DFT results

At the r²SCAN on r²SCAN+rVV10 geometries level, a Si atom (in H6NSi3; bonded to 2 H and N, and to N of the surface; Si-N 1.76 Å, Si-surface N 1.78 Å; one of 2 alike) of reacted trisilylamine (split into H6NSi3 (on N and Si) and 3 × H (on Si)) on beta-Si₃N₄ (0001) (clean surface) (coverage = 0.67/nm2) (remark: the surface is metastable, as it has a lower form; other products may be lower) shows a net Bader charge of the silicon atom in the ground state of 2.84 e, a Bader atomic charge q(Si) in the core-hole final state, hole charge counted of 2.37 e, a number of electrons gained by the adsorbate on core-hole formation from Bader analysis, which overestimates the charge transfer of 0.44 and a max–min spread in initial-state Si 2p3/2 chemical shifts among like atoms of 0.07 eV. At the DFT (r2SCAN) level, a v_{C}-Al_{Si} pair in 4H-SiC (4H polytype, charge -1, on the C site with 4 Si at 1.88 to 1.90 Å and the Si site with 4 C at 1.88 to 1.89 Å, atom: Si with 3 C at 1.88 to 1.94 Å, 1.9 Å from the defect) (remark: the ground state's spin is unsure; the vacancy's electrons may be shared out unevenly) shows a net Bader charge on Si in the ground state of 1.53 e and a defect-induced change in the Bader charge on silicon of -1.20 e. According to DFT (r2SCAN), Si diffusion by exchange with a vacancy in cubic RhAl in Pm3̄m, cubic (Si substituting for Rh together with an Rh vacancy as the initial state, whose lowest-energy solute-vacancy complex places Si on an Al site) has a Q_Bader(Si), lowest-energy state of 0.33 e, a magnetic moment of the silicon atom in the minimum-energy configuration of 0 Bohr magnetons, a ground-state relaxation volume of -1.7 Å³, a nearest silicon-rhodium separation in the lowest-energy state of 2.43 Å and a nearest silicon-aluminum separation in the lowest-energy state of 2.60 Å. At the DFT (r2SCAN) level, a Zr_{Si}-N_{O} pair in low quartz (SiO₂) (defect charge of +1) shows a Bader effective charge of an individual Si atom at a distance of 4.1 Å from the defect center of 3.22 e, a Bader effective charge of an individual Si atom at a distance of 4.3 Å from the defect center of 3.23 e, a Bader effective charge of an individual O atom at a distance of 4.6 Å from the defect center of -1.61 e and a Bader effective charge of an individual O atom at a distance of 5.5 Å from the defect center of -1.61 e. At the DFT (r2SCAN) level, interstitial Si (Siᵢ) diffusion in hexagonal NbB₂ in P6/mmm, hexagonal shows a net Bader charge of the Si atom in the transition state of 1.37 e, a transition-state silicon magnetic moment of 0 Bohr magnetons, a V_rel (saddle point) of 21.0 Å³, a minimum Si-B distance at the transition state of 1.89 Å and a minimum Si-Nb distance at the transition state of 2.18 Å. According to r²SCAN on r²SCAN+rVV10 geometries, a surface Si atom (bonded to 4 Ni and Si, and to N of the adsorbate; 0.1 Å above the adsorbate-free surface's top heavy atom; one of 2 alike) beside intact adsorbed ZrCp(NMe2)3 on clean NiSi(010) surface (indexed in Pnma with b as the shortest axis) (coverage = 0.44/nm2) (remark: the thin slab distorts; the surface is metastable, as it has a lower form; partly dissociated, with a bond stretched by over 18%) has a net Bader charge of the silicon atom in the ground state of 0.86 e and a Bader atomic charge q(Si) in the core-hole final state, hole charge counted of 0.12 e. At the r²SCAN on r²SCAN+rVV10 geometries level, a Si atom (bonded to N and 3 C) of intact adsorbed trimethyl(pyrrolidino)silane on bare W(110) (coverage 0.88 per nm²) (remark: the hole is probably overscreened in this small cell) shows a Bader atomic charge q(Si) in the core-hole final state, hole charge counted of 2.04 e and a number of electrons gained by the adsorbate on core-hole formation from Bader analysis, which overestimates the charge transfer of 0.40. According to DFT (r2SCAN), a v_{P}-Si_{Ga} pair in zinc-blende GaP (charge 0, atom: Si with 3 P at 2.32 to 2.35 Å, part of the defect) (remark: the vacancy's electrons may be shared out unevenly) has a net Bader charge on Si in the ground state of 1.02 e.